NiSi2S5 [P63/mmc]; r2SCAN+rVV10; theoretical band gap: 0.00 eV
Ba2Fe3PdGe4 [P42/mcm]; r²SCAN; theoretical band gap: 0.00 eV
Rb5ZnGeBr3 [P21/m]; r²SCAN; theoretical band gap: 0.61 eV
La3Mg4Sb5O21 [C2]; r²SCAN; theoretical band gap: 2.29 eV